DFT results

Calculations on a Cl atom (in Cl3Si; bonded to Si; one of 3 alike) of reacted Si2Cl6 (split into Cl3Si (on Pt), Cl2Si (on Pt) and Cl (on Pt)) on bare Pt(111) slab (areal coverage of 0.94 per square nanometer) with r2SCAN on r2SCAN+rVV10 geometries (remark: other products may be lower) yield a Bader charge of Cl (ground state) of -0.72 e, a Bader charge of Cl (with the core hole, counting its charge) of -0.03 e, an adsorbate's gain of Bader electrons with the core hole (which overstates the charge transfer) of 0.68 and a range of the initial-state Cl 2p3/2 shifts over the like atoms (highest less lowest) of 0.27 eV.

Calculations on a Cl atom (bonded to Hf of the surface; accepting an H bond from O; Cl-surface Hf 2.56 Å) of reacted Si2Cl6 (split into Cl4Si2 (on O) and 2 × Cl (on Hf)) on hydroxylated monoclinic HfO2(-111), with 2.3 terminal OH, 2.3 bridging OH and 2.3 H2O per nm² (coverage 0.76 per nm²) with r2SCAN on r2SCAN+rVV10 geometries (remark: other products may be lower) yield a Bader charge of Cl (ground state) of -0.73 e, a Bader charge of Cl (with the core hole, counting its charge) of 0.03 e and an adsorbate's gain of Bader electrons with the core hole (which overstates the charge transfer) of 0.19.

With r2SCAN on r2SCAN+rVV10 geometries, we obtain for a Cl atom (bonded to 3 W of the surface) of the adsorbed product of the step SiCl4 → SiCl3* + Cl* on bare W(110) (coverage 0.88 per nm²) (remark: the product may have lower forms) a Bader charge of Cl (ground state) of -0.63 e, a Bader charge of Cl (with the core hole, counting its charge) of -0.12 e and an adsorbate's gain of Bader electrons with the core hole (which overstates the charge transfer) of 0.54.

Calculations on interstitial Cl in Nb2N [P-31m] (most stable site, Cl takes a site of N and pushes that atom out, Cl next to 6 Nb and 1 N, host N displaced off the lattice sites) with r2SCAN yield a Bader charge of Cl of -1.14 e and a Bader volume of Cl of 14.3 Å³.

Calculations on a Cl atom (bonded to Si, and to Rh of the surface; one of 2 alike) of intact adsorbed SiMe2Cl2 on bare Rh(111) slab (areal coverage of 1.01 per square nanometer) with r2SCAN on r2SCAN+rVV10 geometries (remark: at best metastable, as a reacted form is lower) yield a Bader charge of Cl (ground state) of -0.73 e, a Bader charge of Cl (with the core hole, counting its charge) of -0.11 e and an adsorbate's gain of Bader electrons with the core hole (which overstates the charge transfer) of 0.40.

With r2SCAN on r2SCAN+rVV10 geometries, we obtain for a Cl atom (bonded to W) of intact adsorbed WCl5 on bare TiN(100) (coverage 0.86 per nm²) (remark: a charge-transfer final state, so the main line may lie higher; may include a change of magnetic state) a Bader charge of Cl (with the core hole, counting its charge) of 0.02 e and an adsorbate's gain of Bader electrons with the core hole (which overstates the charge transfer) of 0.82.

Calculations on a Cl atom (bonded to Si, and to Ga of the surface) of intact adsorbed SiMe3Cl on bare, unpassivated (10-10) GaN (areal coverage of 1.01 per square nanometer) with r2SCAN on r2SCAN+rVV10 geometries (remark: at best metastable, as a reacted form is lower) yield a Bader charge of Cl (ground state) of -0.73 e, a Bader charge of Cl (with the core hole, counting its charge) of -0.03 e and an adsorbate's gain of Bader electrons with the core hole (which overstates the charge transfer) of 0.16.

Calculations on Cl trapped at a vacancy of Ti in Ti5Si3 [P63/mcm] (the lowest of the inequivalent Ti sites, Cl next to 5 Ti) with r2SCAN yield a Bader charge of Cl of -0.96 e and a Bader volume of Cl of 18.4 Å³.

With r2SCAN on r2SCAN+rVV10 geometries, we obtain for a Cl atom (in AlCl2; bonded to Al; Cl-Al 2.08 Å) of reacted AlCl3 (split into AlCl2 (on F and O) and Cl (on Zn)) on fluorinated ZnO(10-10) (wurtzite) with F at 11.9 per nm² (areal coverage of 0.75 per square nanometer) (remark: the surface is metastable, as it has a lower form; other products may be lower) a Bader charge of Cl (ground state) of -0.78 e, a Bader charge of Cl (with the core hole, counting its charge) of 0.05 e and an adsorbate's gain of Bader electrons with the core hole (which overstates the charge transfer) of 0.17.

With r2SCAN on r2SCAN+rVV10 geometries, we obtain for a Cl atom (bonded to Ta; Cl-Ta 2.26 Å) of intact adsorbed TaCl5 on dimerized (100) surface of Si0.5Ge0.5 with (2×1) periodicity and one hydrogen atom adsorbed on each dimer atom (areal coverage of 0.82 per square nanometer) (remark: one random arrangement of the alloy) a Bader charge of Cl (ground state) of -0.47 e, a Bader charge of Cl (with the core hole, counting its charge) of 0.13 e and an adsorbate's gain of Bader electrons with the core hole (which overstates the charge transfer) of 0.22.

Calculations on a Cl atom (bonded to Ge) of intact adsorbed GeCl4 on bare Ir(111) (coverage 0.98 per nm²) with r2SCAN on r2SCAN+rVV10 geometries (remark: partly dissociated, with a bond stretched by over 18%; at best metastable, as a reacted form is lower; a charge-transfer final state, so the main line may lie higher) yield a Bader charge of Cl (with the core hole, counting its charge) of 0.05 e and an adsorbate's gain of Bader electrons with the core hole (which overstates the charge transfer) of 0.76.

Calculations on a Cl atom (bonded to Si of the surface) of reacted SOCl2 (split into ClOS (on Si) and Cl (on Si)) on Si(111) surface with each outermost Si atom capped by one H atom (areal coverage of 0.87 per square nanometer) with r2SCAN on r2SCAN+rVV10 geometries (remark: other products may be lower) yield a Bader charge of Cl (ground state) of -0.74 e, a Bader charge of Cl (with the core hole, counting its charge) of -0.03 e and an adsorbate's gain of Bader electrons with the core hole (which overstates the charge transfer) of 0.22.

With r2SCAN on r2SCAN+rVV10 geometries, we obtain for a Cl atom (in Cl2Zr; bonded to Zr, and to Ga of the surface) of the adsorbed product of the step O-H* + O-ZrCl3* → (O)2ZrCl2* + HCl (earlier: ZrCl4 binds at O-H and loses Cl as HCl) on amorphous InGaZnO4 with 6.9 OH per nm² (coverage 0.86 per nm²) (remark: one small patch, and a learned potential made the glass; the surface is metastable, as it has a lower form; the product may have lower forms) a Bader charge of Cl (ground state) of -0.71 e, a Bader charge of Cl (with the core hole, counting its charge) of 0.02 e and an adsorbate's gain of Bader electrons with the core hole (which overstates the charge transfer) of 0.26.

Calculations on a Cl atom (bonded to Si, and to Ta of the surface; Cl-Si 2.28 Å, Cl-surface Ta 2.62 Å; one of 2 alike) of intact adsorbed Si2Cl6 on TaN(100) (cubic, clean, distorted) (areal coverage of 0.65 per square nanometer) with r2SCAN on r2SCAN+rVV10 geometries (remark: the thin slab distorts; the surface is metastable, as it has a lower form; partly dissociated, with a bond stretched by over 18%) yield a Bader charge of Cl (ground state) of -0.70 e, a Bader charge of Cl (with the core hole, counting its charge) of -0.07 e and an adsorbate's gain of Bader electrons with the core hole (which overstates the charge transfer) of 0.61.

With r2SCAN on r2SCAN+rVV10 geometries, we obtain for a Cl atom (in a molecule with no bond to the surface; bonded to W; one of 6 alike) of intact adsorbed WCl6 on a-SiO2 functionalized with OH at 4.1 groups/nm² (areal coverage of 0.69 per square nanometer) (remark: one small patch, and a learned potential made the glass; the surface is metastable, as it has a lower form; less sure, as electrons probably drifted into a level that the hole pulls down) a Bader charge of Cl (with the core hole, counting its charge) of 0.10 e and an adsorbate's gain of Bader electrons with the core hole (which overstates the charge transfer) of 0.08.

With r2SCAN, we obtain for Cl_{i} migration in hafnium [P63/mmc, No. 194] (at the highest saddle for in-plane diffusion in (001), Cl coordinated by 6 Hf, host Hf displaced off lattice sites) a Bader charge of Cl of -1.24 e and a Bader volume of Cl of 17.8 Å³.